LuWO4Cl (P-1), temp. 300 K by r²SCAN -> median free path (heat carriers) 24 nm, median speed (heat carriers) 2.1 km/s, median lifetime (heat carriers) 9.4 ps
CaFeOSe (Pnma) by HSE -> electronic permittivity 4.91, refractive index 2.22, birefringence 0.136, reflectance below the gap 0.143, electronic polarisability 10.1 Å³ per formula unit
CaMgB14 (Imma), temp. 600 K by r²SCAN -> lattice thermal conductivity (a) 12 W/(m K), lattice thermal conductivity (b) 11 W/(m K), lattice thermal conductivity (c) 13 W/(m K)
Hg3CdTe4 (Pmn2_1) by r²SCAN + spin-orbit coupling (remark: The undoped crystal's own electrons and holes change the coefficient by 10 μV/K or more up to 10¹⁹ per cm³ at 300 K, up to 10¹⁹ at 600 K and up to 10²⁰ at 900 K, and the second set's often at heavier doping and lower temperature too. Those values, of which some even have their sign reversed, hang on the gap, and on giving electrons and holes the same relaxation time. r2SCAN can close a real gap) -> undoped conductivity over relaxation time (a, 300 K) 0.52 ×10¹⁸ per Ω m s, undoped conductivity over relaxation time (a, 600 K) 1.4 ×10¹⁸ per Ω m s, undoped conductivity over relaxation time (a, 900 K) 2.4 ×10¹⁸ per Ω m s, undoped conductivity over relaxation time (b, 300 K) 0.51 ×10¹⁸ per Ω m s, undoped conductivity over relaxation time (b, 600 K) 1.3 ×10¹⁸ per Ω m s, undoped conductivity over relaxation time (b, 900 K) 2.4 ×10¹⁸ per Ω m s
GaAlCr2O6 (R3), at 300 K by r²SCAN+U -> frequency below which heat is carried (50%) 95 cm-1, frequency below which heat is carried (90%) 240 cm-1
BaTb2S4 (Pnma), temp. 300 K by r²SCAN+rVV10 -> lattice thermal conductivity within one 100 nm grain (a) 1.5 W/(m K), lattice thermal conductivity within one 100 nm grain (b) 3.6 W/(m K), lattice thermal conductivity within one 100 nm grain (c) 1.7 W/(m K)
lanthanum fluoride molybdate (C2/m) by r²SCAN -> vibrational free energy (50 K) 61 meV/atom, vibrational free energy (100 K) 58 meV/atom, vibrational free energy (200 K) 43 meV/atom, vibrational free energy (298 K) 20 meV/atom, vibrational free energy (600 K) -87 meV/atom, vibrational free energy (1000 K) -284 meV/atom
YAl7N8 (Cm) by r²SCAN (remark: signs depend on the cell's orientation) -> piezoelectric strain coefficient (d11) 8.2 pC/N, piezoelectric strain coefficient (d12) -3.8 pC/N, piezoelectric strain coefficient (d13) -3.4 pC/N, piezoelectric strain coefficient (d15) 1.5 pC/N, piezoelectric strain coefficient (d24) 3.9 pC/N, piezoelectric strain coefficient (d26) -4.5 pC/N
Ba2InBiO (P2_1/m) by r²SCAN+rVV10 -> vibrational free energy (50 K) 22 meV/atom, vibrational free energy (100 K) 15 meV/atom, vibrational free energy (200 K) -14 meV/atom, vibrational free energy (298 K) -54 meV/atom, vibrational free energy (600 K) -221 meV/atom, vibrational free energy (1000 K) -501 meV/atom
C2H9Ag2N2S3Sb (Pc) by r²SCAN+rVV10 and r²SCAN (remark: signs depend on the cell's orientation) -> piezoelectric strain coefficient (d11) 11.7 pC/N, piezoelectric strain coefficient (d12) -5.4 pC/N, piezoelectric strain coefficient (d13) 1.2 pC/N, piezoelectric strain coefficient (d15) -2.7 pC/N, piezoelectric strain coefficient (d24) -3.0 pC/N, piezoelectric strain coefficient (d26) 4.4 pC/N
Sc2Se2S (C2/m), temp. 300 K by r²SCAN -> lattice thermal conductivity 4.3 W/(m K), isotopically pure lattice thermal conductivity 4.3 W/(m K), lattice thermal conductivity in 100 nm grains 2.9 W/(m K), lattice thermal diffusivity 2.6 mm²/s, isochoric heat capacity 1.66 MJ/(m³ K), heat capacity weighted anharmonic linewidth percent of frequency 1.5
CaAg2F8 (I422) by r²SCAN -> mean on site force constant (Ag) 487 N/m, mean on site force constant (Ca) 119 N/m, mean on site force constant (F) 129 N/m